SrRhPdSnSb in P4/nmm
functional: r²SCAN
sizes of spin moments (with spin-orbit coupling, Rh): 0.22 μB

V12CoSn3 in Pmmm
functional: r²SCAN
sizes of spin moments (with spin-orbit coupling, Co): 1.47 μB

Ta5VC6 in C2/m
functional: r²SCAN
sizes of spin moments (with spin-orbit coupling, V): 1.11 μB

PbCd2CoF8 in P2/m
functional: r2SCAN+U
sizes of spin moments (with spin-orbit coupling, Co): 2.70 μB

RbLiNp2Te4 in Cmcm
functional: r2SCAN+rVV10
sizes of spin moments (with spin-orbit coupling, Np): 3.70 μB

LaPu2N4 in Cmc21
functional: r²SCAN
sizes of spin moments (with spin-orbit coupling, N): 0.17 μB
net spin moment (with spin-orbit coupling): 6.73 μB per formula unit

NbCrPt2 in P4/mmm
functional: r²SCAN
sizes of spin moments (with spin-orbit coupling, Nb): 0.62 μB
sizes of spin moments (with spin-orbit coupling, Cr): 2.69 μB
net spin moment (with spin-orbit coupling): 2.00 μB per formula unit

Eu2BiS4 in Pnma
functional: r²SCAN
sizes of spin moments (with spin-orbit coupling, Eu): 6.50 μB
net spin moment (with spin-orbit coupling): 12.95 μB per formula unit

MnPd6Au2 in C2/m
functional: r²SCAN
sizes of spin moments (with spin-orbit coupling, Mn): 4.23 μB
sizes of spin moments (with spin-orbit coupling, Pd): 0.18 μB
net spin moment (with spin-orbit coupling): 5.43 μB per formula unit

Gd3MnI3 in P21/m
functional: r2SCAN+rVV10
sizes of spin moments (with spin-orbit coupling, Gd): 7.38 μB
sizes of spin moments (with spin-orbit coupling, Mn): 3.48 μB

Cs2Pu3O8(TeO3)2 in P-1
functional: r2SCAN+U
sizes of spin moments (with spin-orbit coupling, Pu): 1.56 μB
net spin moment (with spin-orbit coupling): 5.62 μB per formula unit

V2NiIr9 in P4/mmm
functional: r²SCAN
sizes of spin moments (with spin-orbit coupling, Ni): 0.36 μB